First-principles data

crystal, symmetry, system, theory, remark, volume strain ε_V [%]
rhombohedral RuCo2Ni2Si10, R3m, at 12 GPa, r²SCAN, -, -5.536
rhombohedral ordered SnS0.2Te0.8, R-3m, at 6 GPa, r²SCAN, -, -9.871
tetragonal strontium molybdate(VI), -, at 12 GPa, HSE06, -, -12.16
hexagonal ordered InSb0.5As0.5, P-6m2, at 4 GPa, r²SCAN, -, -5.563
tetragonal BaIrPb, P4/nmm, at 8 GPa, r²SCAN, -, -13.17
triclinic C18H18Br2N2O2, P-1, at 1 GPa, r2SCAN+D3(BJ), -, -6.191
hexagonal Zr3Rh2Ga4, P-6, at 8 GPa, r²SCAN, -, -4.805
trigonal SiBi4Te7, P-3m1, at 4 GPa, r2SCAN+rVV10, -, -8.775
tetragonal Sc6AlN7, I4/mmm, at 6 GPa, r²SCAN, -, -2.613
tetragonal FeNi2Ga, P4/mmm, at 7.5 GPa, PBEsol, -, -3.460
trigonal AuAgIn2, P3m1, at 1 GPa, r²SCAN, doubtful: the cell's symmetry or starting geometry may have kept it from a lower structure, -3.261
Ti5Pt4NiGe5, R3m, at 6 GPa, r²SCAN, -, -3.313